Simulation summary

formula & space group & system & functional & remark & ionization potential [eV] & experimental value \\
\hline
CsBiF6 & R-3 & (11-20) surface, 12.4 Å film & DFT-PBE & - & 9.5 & - \\
(0001) beta-Ge3N4 surface & P6_3/m, #176 & 7.7 Å thick layer & HSE06@PBE & - & 6.8 & - \\
monoclinic Ga2TeSe & Cm, #8 & two-dimensional structure, 1 layer thick & r2SCAN+D3(BJ) & doubtful & 5.5 & - \\
(0 1 0) monoclinic In5GaAs6 surface & Cm, #8 & 13.0 Å thick layer & DFT (r2SCAN) & - & 5.1 & - \\
(11-20) rhombohedral CdZnS2 surface & R3m, #160 & 5.9 Å thick layer & HSE06@PBE & - & 6.7 & - \\
AsP & - & two-dimensional structure & DFT-PBEsol & - & 4.5 & - \\
hexagonal SiC & P-6m2, #187 & two-dimensional structure, 1 layer thick & DFT (LDA) & - & 5.3 & SiC (cubic, F-43m): ionisation energy = 7 eV (photoemission threshold) \\
(11-20) rhombohedral KLuS2 surface & R-3m, #166 & 4.0 Å thick layer & DFT (r2SCAN) & - & 5.6 & - \\